| Crystal | Symmetry | System | Method | Result |
|---|---|---|---|---|
| Hg2Zn2Se3Te | No. 6 | uniaxial [100] strain of -2.4% | r2SCAN | energy relative to the unstrained cell 3.699 meV/atom; uniaxial stress, positive in tension -1.801 GPa |
| TaNbCN | Pmm2 | +2% uniaxial strain along [010] | PBE | longest distance from N to its first shell of neighbours 2.284 Å; mean transverse strain -0.301 % |